KNaBeCl<sub>4</sub> (P2<sub>1</sub>/m)
functional: r²SCAN+rVV10
electron effective mass at 12° from the c axis: 0.41 m_0
electron effective mass at 12° from the normal to the bc plane: 0.44 m_0
electron effective mass along [010]: 0.45 m_0

C<sub>8</sub>H<sub>10</sub>N<sub>2</sub>O<sub>7</sub>S (P-1)
functional: r²SCAN+rVV10
effective electron mass along a direction 8° from [010]: 5.1 m_0

β-Sr<sub>2</sub>SiO<sub>4</sub>
functional: r2SCAN
electron effective mass at 29° from the normal to the bc plane: 0.42 m_0
electron effective mass at 29° from the c axis: 0.45 m_0
electron effective mass along [010]: 0.50 m_0

Cs₂PtCl₃F (No. 38)
functional: r²SCAN+rVV10
electron effective mass along [010]: 0.68 m_0
m<sub>e</sub>* along c: 1.1 m_0
effective mass of electrons along the crystallographic a axis: 20 m_0

InWOF<sub>2</sub> (P4/mmm)
functional: r²SCAN+U
ab-plane effective electron mass: 0.60 m_0
m<sub>e</sub>* along c: 0.21 m_0

Cu<sub>2</sub>NiTi<sub>3</sub>(PO<sub>4</sub>)<sub>6</sub> (P1)
functional: r²SCAN+U
m<sub>e</sub>* at 13° from a: 4.7 m_0
electron effective mass at 18° from [110]: 14 m_0

GdYO3 (Pnma)
functional: r2SCAN
electron effective mass along [010]: 0.44 m_0
m<sub>e</sub>* along c: 0.58 m_0
effective mass of electrons along the crystallographic a axis: 0.77 m_0

Li2VTeO6 (Pnn2)
functional: r2SCAN
electron effective mass along [010]: 1.4 m_0
m<sub>e</sub>* along c: 2.1 m_0
effective mass of electrons along the crystallographic a axis: 4.1 m_0

K₃Bi₃US₈ (No. 166)
functional: r²SCAN+rVV10
ab-plane effective electron mass: 6.4 m_0
m<sub>e</sub>* along c: 22 m_0

ordered CsI<sub>0.2</sub>Br<sub>0.8</sub> (Immm)
functional: r²SCAN+rVV10
electron effective mass along [010]: 0.38 m_0
m<sub>e</sub>* along c: 0.38 m_0
effective mass of electrons along the crystallographic a axis: 0.39 m_0

TlInF<sub>4</sub> (C2/c)
functional: r2SCAN
electron effective mass at 6° from the normal to the bc plane: 0.53 m_0
electron effective mass at 6° from the c axis: 0.60 m_0
electron effective mass along [010]: 0.61 m_0

mozartite CaMnSiO<sub>4</sub>(OH)
functional: r²SCAN+U
effective mass of electrons along the crystallographic a axis: 1.3 m_0
m<sub>e</sub>* along c: 1.6 m_0
electron effective mass along [010]: 2.4 m_0

Sc<sub>2</sub>SnSe<sub>4</sub> (C2/m)
functional: r²SCAN+rVV10
m<sub>e</sub>* at 6° from a: 0.26 m_0
electron effective mass along [010]: 0.53 m_0
effective mass of electrons at an angle of 6° to the normal of the ab plane: 0.70 m_0

YAcBi<sub>2</sub>O<sub>6</sub> (R3)
functional: r2SCAN
ab-plane effective electron mass: 1.2 m_0
m<sub>e</sub>* along c: 0.79 m_0

BaGaH<sub>4</sub>I (C2/m)
functional: r2SCAN
electron effective mass along [010]: 0.47 m_0
effective mass of electrons at an angle of 6° to the normal of the ab plane: 0.50 m_0
m<sub>e</sub>* at 6° from a: 2.7 m_0

Bi(TeO<sub>3</sub>)I (P2<sub>1</sub>/c)
functional: r²SCAN+rVV10
electron effective mass along [010]: 0.55 m_0
m<sub>e</sub>* (⊥ ab): 0.95 m_0
effective mass of electrons along the crystallographic a axis: 3.4 m_0

Li<sub>4</sub>MnOF<sub>5</sub> (C2/m)
functional: r²SCAN+U
electron effective mass along [010]: 0.41 m_0
m<sub>e</sub>* at 6° from a: 27 m_0

AgCoF<sub>3</sub> (P-1)
functional: r²SCAN+U
effective mass of electrons at an angle of 6° to the normal of the ab plane: 0.49 m_0
electron effective mass at 12° from [1−10]: 0.52 m_0
m<sub>e</sub>* at 19° from a: 0.53 m_0

Ga<sub>3</sub>HfCl<sub>7</sub> (Cm)
functional: r²SCAN+rVV10
electron effective mass along [010]: 1.1 m_0
m<sub>e</sub>* at 9° from a: 4.3 m_0
effective mass of electrons at an angle of 9° to the normal of the ab plane: 6.0 m_0

Tl<sub>2</sub>RuBrCl<sub>5</sub> (Fmm2)
functional: r²SCAN+rVV10
effective mass of electrons along the crystallographic a axis: 4.5 m_0
m<sub>e</sub>* along c: 4.8 m_0
electron effective mass along [010]: 7.8 m_0

NaTlCu2F8 (I422)
functional: r2SCAN
ab-plane effective electron mass: 15 m_0
m<sub>e</sub>* along c: 8.8 m_0

C<sub>8</sub>H<sub>16</sub>Br<sub>4</sub>S<sub>2</sub>Te (P2<sub>1</sub>/c)
functional: r²SCAN+rVV10
electron effective mass along [010]: 2.4 m_0
effective mass of electrons along the crystallographic a axis: 15 m_0

NiV<sub>2</sub>O<sub>4</sub>(SeO<sub>3</sub>)<sub>2</sub> (P-1)
functional: r²SCAN+U
electron effective mass at 18° from [01−1]: 3.1 m_0
electron effective mass at 16° from [011]: 5.0 m_0
electron effective mass at 6° from the normal to the bc plane: 30 m_0

C6H18N8O6S2 (P-1)
functional: r²SCAN+rVV10
electron effective mass at 16° from the normal to the ac plane: 1.5 m_0
electron effective mass at 14° from the c axis: 2.4 m_0
m<sub>e</sub>* at 9° from a: 4.9 m_0

Au(AsF<sub>6</sub>)F (P2<sub>1</sub>/c)
functional: r²SCAN+rVV10
m<sub>e</sub>* along c: 1.7 m_0
electron effective mass along [010]: 24 m_0

BaP<sub>3</sub> (C2/m)
functional: r2SCAN
electron effective mass along [010]: 0.20 m_0
electron effective mass at 5° from the c axis: 0.27 m_0
electron effective mass at 5° from the normal to the bc plane: 0.43 m_0

RbAg(NO<sub>3</sub>)<sub>2</sub> (P2<sub>1</sub>/c)
functional: r2SCAN
electron effective mass along [010]: 1.4 m_0
electron effective mass at 5° from [101]: 3.2 m_0
m<sub>e</sub>* at 21° from a: 6.0 m_0

Sr<sub>4</sub>Bi<sub>2</sub>S (I4/mmm)
functional: r²SCAN+rVV10
ab-plane effective electron mass: 0.12 m_0
m<sub>e</sub>* along c: 0.14 m_0

KLiNpTe3 (P21/m)
functional: r²SCAN+rVV10
electron effective mass at 4° from [101]: 5.6 m_0
m<sub>e</sub>* along [10−1]: 44 m_0

BaUON<sub>2</sub> (P4/mmm)
functional: r2SCAN
ab-plane effective electron mass: 15 m_0
m<sub>e</sub>* along c: 12 m_0

CrSO<sub>4</sub>·3H<sub>2</sub>O (Cc)
functional: r²SCAN+U
electron effective mass at 2° from the c axis: 5.3 m_0

CdSn<sub>2</sub>F<sub>6</sub>·6H<sub>2</sub>O (P-1)
functional: r²SCAN+rVV10
electron effective mass at 16° from [01−1]: 0.62 m_0
electron effective mass at 7° from the normal to the bc plane: 1.1 m_0
electron effective mass at 15° from [011]: 1.6 m_0